Tl2MoO6 [#14] was studied in r2SCAN, where its crystallographic density D_x equals 8.24 g/cm3, its decomposition energy ΔE_d (compound minus competing phases) equals 18 meV per atom and its atomization energy per atom equals 4.33 eV atom⁻¹. Ba3NbBi3O [Pnma] was studied in r2SCANh, where its calculated lowest direct bandgap equals 1.31 eV, its crystallographic density D_x equals 6.22 g/cm3 and its decomposition energy ΔE_d (compound minus competing phases) equals 54 meV per atom.